First-principles data

| Compound | Symmetry | Functional | Result |
|---|---|---|---|
| MnGe6Se8 | R-3 | r2SCAN+rVV10 | mean Bader basin volume V_Bader of Mn 10.8 Å³; mean Bader basin volume V_Bader of Ge 20.6 Å³; mean Bader basin volume V_Bader of Se 29.1 Å³ |
| MnHf(SO4)3 | R3c | r2SCAN+U | energy above the hull (EAH) 0.0 meV per atom; crystallographic density Dx 3.36 g/cc; DFT+SOC formation energy -2.066 eV atom⁻¹ |